First-principles data

PBEsol+DMFT predicts that Ti substituting for W (site 2 of 2) in W3Cr2N5 (P-6m2) (1 in 12) has a long-time d-shell moment in the paramagnet (maximum over sites) of 0.855 μB and a max. d-shell μ_inst of 2.157 μB.
PBEsol+DMFT predicts that In incorporated on the Ta sublattice in Ta2Co (I4/mcm) (sublattice concentration 1/16) has a long-time d-shell moment in the paramagnet (maximum over sites) of 0.088 μB and a max. d-shell μ_inst of 1.439 μB.
PBEsol+DMFT predicts that Nb6SnSe8 (P-3) has a long-time d-shell moment in the paramagnet (maximum over sites) of 0.051 μB and a max. d-shell μ_inst of 1.664 μB.
PBEsol+DMFT predicts that a freestanding sheet of Pd3NiSe8 (C2/m) (1-layer) has a long-time d-shell moment in the paramagnet (maximum over sites) of 0.014 μB and a max. d-shell μ_inst of 1.102 μB.